When Co3NiB4 (Cm) is calculated with RPA@r2SCAN, the ΔE$_{mix}$ vs. Cmcm CoB and Cmcm NiB is -1.277 meV/atom.
We ran DFT (LDA) on CoNi$_3$B$_4$ (Cm) (remark: doubtful: it includes the strain energy of another functional's geometry) and found that its ΔE$_{mix}$ vs. Cmcm CoB and Cmcm NiB is -3.341 meV/atom.